DFT results

According to r²SCAN, Au$_{7}$Cs$_{3}$In$_{10}$ (P-3m1) has an elastic shear modulus of 14 GPa and a modulus of elasticity of 36 GPa.
At the HSE level, KSe$_{2}$Tm (R-3m) (remark: 4f levels left out) shows a calculated E$_{g}$ (direct) of 3.75 eV and a calculated E$_{g}$ (with SOC) of 2.60 eV.
According to r2SCAN+rVV10, the (01-15) surface of NaIn2N2 (R-3m) has an E$_{surf}$ of 0.8 J m⁻².
According to r2SCAN+U, TlAlTiSiO6 (I41/a) has a formation energy of -2.9 eV atom⁻¹.
At the r²SCAN level, S$_{3}$V (P1) shows a magnetic moment of 0.0 μB/atom.
According to r²SCAN, Er$_{2}$Ni$_{2}$Si$_{3}$ (Cmcm) has a formation energy of -0.8 eV atom⁻¹.
At the r²SCAN level, BeP$_{2}$Si (Pna2$_{1}$) shows a formation energy of -0.4 eV atom⁻¹.
According to r²SCAN, Ti3TaN4 (Pm-3m) has a magnetic moment of 0.0 μB/atom.
At the GGA-PBEsol level, CuGeMg$_{2}$NiP (Pmm2) shows a calculated E$_{gap}$ of 0.0 eV.
At the HSE level, CdMg$_{2}$Te$_{3}$ (P3m1) shows a calculated E$_{gap}$ of 2.4 eV.
At the r2SCAN+rVV10 level, Hg2GaCl5 (P2/c) shows a density ρ of 4.98 g/cm^3 and an E$_{coh}$ of 2.45 eV atom⁻¹.
At the r²SCAN level, Pt$_{5}$Te$_{4}$ (P2$_{1}$/c) shows a density ρ of 12.55 g/cm^3, a formation energy with respect to competing phases of 4 meV/atom, an E$_{coh}$ of 4.50 eV atom⁻¹ and a density of states at the Fermi level of 0.33 per eV per atom.